Calculated properties

Sc3Rh2 (P-3m1, No. 164) by r2SCAN -> ρ_calc 5.808 g cm⁻³, average nearest-neighbor distance 2.743 Å, unit-cell edge length a 4.457 Å, lattice parameter c 5.662 Å, avg. NN distance at the Rh site (11 neighbors) 2.876 Å